Calculated properties

HSE06 gives RbF2 (I4/mmm) (remark: doubtful: the average over energy may be far from the value at the Fermi level itself, and can even change the other way) a density of states within about 0.4 eV of the Fermi energy of 0.832 states/eV per atom.
WC gives Au3BiSe4 (C2/m) a density of states within about 0.2 eV of the Fermi energy of 0.286 states/eV per atom.
PBEsol gives ordered Cs1.5K0.5S (P-4m2) a C33 of 28.91 GPa, a C44 of 4.01 GPa, a maximum zone-centre phonon frequency ω_max of the modelled cell of 176.8 1/cm, an isotropic Poisson ratio (VRH) of 0.340, a speed of sound (longitudinal, polycrystalline) of 2.667 km/s and a transverse elastic wave velocity in the polycrystal of 1.312 km/s.
r²SCAN+D3(BJ) predicts that MgSnP2O8 (C2/m) has a calculated minimum direct band gap of 3.848 eV.
PBEsol gives In3Ga2Al2Sb7 (I-4m2) a C44 of 31.88 GPa, an isotropic Poisson ratio (VRH) of 0.277, a Vickers hardness (empirical model) of 3.775 GPa, a speed of sound (longitudinal, polycrystalline) of 3.918 km/s, a transverse elastic wave velocity in the polycrystal of 2.176 km/s and a θ_D from the mean sound velocity of 229.1 K.
HSE06 predicts that ZrWIr6 (P4/mmm) (remark: doubtful: it includes the strain energy of another functional's geometry) has an enthalpy of formation of -0.69 eV per atom.
LDA gives SrRhSn (P4/nmm) (+3% strain applied along the [110] axis) (remark: doubtful: the result may owe much to the strain of another method's geometry) a density of states within about 0.2 eV of the Fermi energy of 0.894 states/eV per atom.
rVV10 predicts that SrBi2O4 (C2/m) (-2% strain applied along the [001] axis) has a calculated E_g of 2.29 eV.